Simulation summary

formula & space group & system & functional & remark & result \\
\hline
(001)-oriented AuAsTe surface & C2/m & 6.6 Å film & DFT (r2SCAN) & - & surface energy 0.1 J/m2 \\
(100)-oriented Al5Ni2Nb surface & I4/mmm & 5.9 Å film & DFT (r2SCAN) & - & mean distance to the nearest neighbour 2.466 Å; distance between the film's outermost nuclei 4.168 Å; shortest distance between two atoms 2.325 Å \\
(110)-oriented ZnAg2La3 surface & P4/mmm & 5.3 Å film & WC & - & density of states within about 0.2 eV of the Fermi level 1.575 states/eV per atom \\
AlTa4Si & I422 & - & HISS & - & density of states within about 0.4 eV of the Fermi level 0.417 states/eV per atom \\
Hf2TiTe6 & C2/m & sheet, 1 layer & optB88-vdW & doubtful: it includes the strain energy of another functional's geometry & formation energy -0.7 eV/atom \\
SnTe3 & P4/mmm & (110) surface, 18.9 Å film & MACE-MPA-0 (machine-learned potential) & - & surface energy 0.2 J/m2 \\
LaHfNO2 & I212121 & S substituting for N, 1 in 6 & DFT (PBEsol) & - & substitution energy 1.5 eV \\
MoHfN & P3m1 & P on the N site, 1 in 9 & PET-MAD-S 1.6 (machine-learned potential) & - & substitution energy 1.2 eV \\
Al2NP & P-4m2 & neutral P self-interstitial, 32-atom cell & DFT (PBEsol) & doubtful: the average over energy may be far from the value at the Fermi level itself, and can even change the other way & density of states within about 0.4 eV of the Fermi level 0.115 states/eV per atom \\
PdNbTiHf & P4mm & - & r²SCAN+D3(BJ)-ATM & - & formation energy -0.3 eV/atom \\
(100)-oriented Li4OBr2 surface & I4/mmm & 3.9 Å film & DFT (PBEsol) & - & ionization potential 5.7 eV \\
Pd5ZrAs & P4/mmm & neutral As-on-Pd antisite (11-fold site), 28-atom cell & r²SCAN+D3(BJ) & - & density of states within about 0.4 eV of the Fermi level 0.422 states/eV per atom \\
Pd7Pt5 & Cm & Cu on the Pd site (site 4 of 7), 1 in 21 & PET-OMat-S (machine-learned potential) & - & substitution energy -0.2 eV \\
(11-20)-oriented AgNiF2 surface & R-3m & 4.4 Å film & hybrid DFT (HSE06) & doubtful & density of states within about 0.2 eV of the Fermi level 0.297 states/eV per atom; spin polarisation near the Fermi level -79.94 % \\
SrCaZn2Si2 & P-3m1 & (11-20) surface, 4.2 Å film & DFT (PBEsol) & - & surface energy 1.0 J/m2 \\
Lu2InF7 & Cmmm & - & hybrid DFT (HSE06) & - & onset of strong absorption (10 per μm) 5.579 eV; reflectance at 589 nm 5.628 %; refractive index at 589 nm 1.622; extinction coefficient at 589 nm 0.000; refractive index at 193 nm 1.839; extinction coefficient at 193 nm 0.876 \\